Computed values

[r2SCAN+rVV10] phosphorus- and nitrogen-doped TiO2 anatase (1 P in place of titanium and 1 N in place of oxygen in 8 formula units), lowest-energy config. found, stress σ = 0, s.g. P1 (remark: not checked against measurements): avg. bond distance for Ti = 1.929 Å, effective coordination number (ECoN) of Ti = 5.4, avg. bond distance for P = 1.570 Å, effective coordination number (ECoN) of P = 4
[r2SCAN+rVV10] Si-alloyed anatase TiO2 with 1 Si on the Ti sublattice per 8 formula units, P-42m structure at its equilibrium lattice parameters (remark: not checked against measurements): avg. bond distance for Ti = 1.940 Å, minimum Ti bond distance d_min = 1.915 Å, effective coordination number (ECoN) of Ti = 5.9, largest deviation of Ti from its ideal lattice site = 0.07 Å, avg. bond distance for Si = 1.801 Å, minimum Si bond distance d_min = 1.775 Å
[r2SCAN+rVV10] rutile polymorph of TiO2, P42/mnm phase under (001) epitaxial strain to match RuO2 (remark: not checked against measurements): avg. bond distance for Ti = 1.938 Å, minimum Ti bond distance d_min = 1.920 Å, effective coordination number (ECoN) of Ti = 6, largest deviation of Ti from its ideal lattice site = 0.00 Å, largest deviation of O from its ideal lattice site = 0.01 Å
[r2SCAN+rVV10] a (001) superlattice of rutile TiO2 and GeO2, 2 and 2 cation planes in turn, stress-free, space group P-421m (remark: not checked against measurements): avg. bond distance for Ti = 1.951 Å, minimum Ti bond distance d_min = 1.948 Å, effective coordination number (ECoN) of Ti = 6, largest deviation of Ti from its ideal lattice site = 0.00 Å, avg. bond distance for Ge = 1.897 Å, minimum Ge bond distance d_min = 1.886 Å
[r2SCAN+rVV10] rutile TiO2 with 1 Ba for Ti and 2 F for O in 16 formula units, lowest arrangement found, stress-free, space group P1 (remark: not checked against measurements; the rutile cell is partly reconstructed; the rutile cell can't hold a distortion that may lower it): avg. bond distance for Ti = 1.943 Å, minimum Ti bond distance d_min = 1.780 Å, effective coordination number (ECoN) of Ti = 5.4, largest deviation of Ti from its ideal lattice site = 0.28 Å, avg. bond distance for Ba = 2.418 Å, minimum Ba bond distance d_min = 2.347 Å
[r2SCAN+rVV10] aluminum-doped TiO2 anatase (2 Al in place of titanium and 1 vacant oxygen site in 24 formula units), stress-free P2/m cell, most stable atomic arrangement found (remark: not checked against measurements): avg. bond distance for Ti = 1.938 Å, minimum Ti bond distance d_min = 1.781 Å, effective coordination number (ECoN) of Ti = 5.8, largest deviation of Ti from its ideal lattice site = 0.30 Å, avg. bond distance for Al = 1.840 Å, minimum Al bond distance d_min = 1.775 Å
[r2SCAN+rVV10] gadolinium- and fluorine-doped TiO2 of the α-PbO2 type (1 Gd in place of titanium and 1 F in place of oxygen in 8 formula units), lowest-energy config. found, stress σ = 0, s.g. P1 (remark: not checked against measurements; the α-PbO2-type cell is partly reconstructed; the α-PbO2-type cell's phonons weren't tested): avg. bond distance for Ti = 1.934 Å, effective coordination number (ECoN) of Ti = 5.3, avg. bond distance for Gd = 2.236 Å, effective coordination number (ECoN) of Gd = 5.9
[r2SCAN+rVV10] anatase TiO2, (112) film at -1% biaxial strain, space group C2/c (remark: not checked against measurements): avg. bond distance for Ti = 1.941 Å, minimum Ti bond distance d_min = 1.922 Å, effective coordination number (ECoN) of Ti = 6, largest deviation of Ti from its ideal lattice site = 0.02 Å, largest deviation of O from its ideal lattice site = 0.02 Å
[r2SCAN+rVV10] α-PbO2-type TiO2 with 1 Sb for Ti and 1 N for O in 8 formula units, lowest arrangement found, stress-free, space group P1 (remark: not checked against measurements; the α-PbO2-type cell's phonons weren't tested): avg. bond distance for Ti = 1.947 Å, effective coordination number (ECoN) of Ti = 5.5, avg. bond distance for Sb = 1.998 Å, effective coordination number (ECoN) of Sb = 6
[r2SCAN+rVV10] lutetium-doped TiO2 anatase (2 Lu in place of titanium and 1 vacant oxygen site in 12 formula units), lowest-energy config. found, stress σ = 0, s.g. P1 (remark: not checked against measurements): avg. bond distance for Ti = 1.922 Å, minimum Ti bond distance d_min = 1.791 Å, effective coordination number (ECoN) of Ti = 5.4, largest deviation of Ti from its ideal lattice site = 0.36 Å, avg. bond distance for Lu = 2.152 Å, minimum Lu bond distance d_min = 2.075 Å
[r2SCAN+rVV10] 180-degree domain wall lying in the (100) plane of tetragonal BaTiO3, in-plane strain η1 = η2 = -2% (Voigt), polar axis along 3: mean Ti bond length in the bulk-like region of a domain = 2.001 Å, mean Ba bond length in the bulk-like region of a domain = 2.825 Å, mean bond length dav of Ti in the domain-wall layer = 2.001 Å, mean bond length dav of Ba in the domain-wall layer = 2.825 Å, ⟨d(Ba)⟩, saddle point of wall motion = 2.823 Å, ⟨d(Ti)⟩, saddle point of wall motion = 1.993 Å
[r2SCAN+rVV10] (Ca, F) co-doped rutile TiO2 with 1 Ca replacing Ti and 2 F replacing O in 16 formula units, lowest-energy config. found, stress σ = 0, s.g. P1 (remark: not checked against measurements; the rutile cell can't hold a distortion that may lower it): avg. bond distance for Ti = 1.947 Å, minimum Ti bond distance d_min = 1.799 Å, effective coordination number (ECoN) of Ti = 5.7, largest deviation of Ti from its ideal lattice site = 0.23 Å, avg. bond distance for Ca = 2.184 Å, minimum Ca bond distance d_min = 2.159 Å
[r2SCAN+rVV10] anatase TiO2 with 2 Sc for Ti and 1 O vacancy in 12 formula units, lowest arrangement found, stress-free, space group P1 (remark: not checked against measurements): avg. bond distance for Ti = 1.919 Å, minimum Ti bond distance d_min = 1.774 Å, effective coordination number (ECoN) of Ti = 5.4, largest deviation of Ti from its ideal lattice site = 0.32 Å, avg. bond distance for Sc = 2.078 Å, minimum Sc bond distance d_min = 1.999 Å
[r2SCAN+rVV10] anatase TiO2 with 2 In for Ti and 1 O vacancy in 8 formula units, lowest arrangement found, stress-free, space group P1 (remark: not checked against measurements; the anatase cell is probably only metastable; the anatase cell is partly reconstructed): avg. bond distance for Ti = 1.904 Å, effective coordination number (ECoN) of Ti = 4.8, avg. bond distance for In = 2.154 Å, effective coordination number (ECoN) of In = 6
[r2SCAN+rVV10] α-PbO2-type TiO2 with 2 Bi substituted for Ti and 1 O vacancy per 8 formula units, lowest-energy config. found, stress σ = 0, s.g. P1 (remark: not checked against measurements; the α-PbO2-type cell is probably only metastable; the α-PbO2-type cell is partly reconstructed; the α-PbO2-type cell's phonons weren't tested): avg. bond distance for Ti = 1.914 Å, effective coordination number (ECoN) of Ti = 5, avg. bond distance for Bi = 2.350 Å, effective coordination number (ECoN) of Bi = 6.3
[r2SCAN+rVV10] rutile-type TiO2 with 2 Ga and 2 Sb substituted on the Ti sublattice per 8-formula-unit cell, lowest arrangement found, stress-free, space group Cmmm (remark: not checked against measurements): avg. bond distance for Ti = 1.953 Å, minimum Ti bond distance d_min = 1.905 Å, effective coordination number (ECoN) of Ti = 5.9, largest deviation of Ti from its ideal lattice site = 0.06 Å, avg. bond distance for Ga = 1.980 Å, minimum Ga bond distance d_min = 1.968 Å
[r2SCAN+rVV10] (Al, Cl) co-doped rutile TiO2 with 2 Al replacing Ti and 2 Cl replacing O in 8 formula units, space group Cm, lowest-energy configuration sampled, fully relaxed at zero pressure (remark: not checked against measurements): avg. bond distance for Ti = 1.917 Å, minimum Ti bond distance d_min = 1.750 Å, effective coordination number (ECoN) of Ti = 4.9, largest deviation of Ti from its ideal lattice site = 0.52 Å, avg. bond distance for Al = 1.901 Å, minimum Al bond distance d_min = 1.812 Å
[r2SCAN+rVV10] anatase TiO2 with 1 La for Ti and 1 interstitial H in 8 formula units, lowest arrangement found, stress-free, space group P1 (remark: not checked against measurements): avg. bond distance for Ti = 1.940 Å, minimum Ti bond distance d_min = 1.826 Å, effective coordination number (ECoN) of Ti = 5.7, largest deviation of Ti from its ideal lattice site = 0.34 Å, avg. bond distance for La = 2.354 Å, minimum La bond distance d_min = 2.250 Å
[r2SCAN+rVV10] rutile-type TiO2 with 1 Sc and 1 Sb substituted on the Ti sublattice per 8-formula-unit cell, stress-free C2/m cell, most stable atomic arrangement found (remark: not checked against measurements): avg. bond distance for Ti = 1.951 Å, minimum Ti bond distance d_min = 1.852 Å, effective coordination number (ECoN) of Ti = 5.8, largest deviation of Ti from its ideal lattice site = 0.11 Å, avg. bond distance for Sb = 1.988 Å, minimum Sb bond distance d_min = 1.977 Å
[r2SCAN+rVV10] scandium- and chlorine-doped TiO2 anatase (2 Sc in place of titanium and 2 Cl in place of oxygen in 8 formula units), lowest-energy config. found, stress σ = 0, s.g. P1 (remark: not checked against measurements): avg. bond distance for Ti = 1.918 Å, minimum Ti bond distance d_min = 1.738 Å, effective coordination number (ECoN) of Ti = 5.3, largest deviation of Ti from its ideal lattice site = 1.06 Å, avg. bond distance for Sc = 2.028 Å, minimum Sc bond distance d_min = 1.961 Å
[r2SCAN+rVV10] anatase TiO2 supercell of 16 formula units with 1 Sc and 1 V substituting for Ti, lowest-energy config. found, stress σ = 0, s.g. P1 (remark: not checked against measurements): avg. bond distance for Ti = 1.944 Å, minimum Ti bond distance d_min = 1.787 Å, effective coordination number (ECoN) of Ti = 5.9, largest deviation of Ti from its ideal lattice site = 0.22 Å, avg. bond distance for V = 1.821 Å, minimum V bond distance d_min = 1.697 Å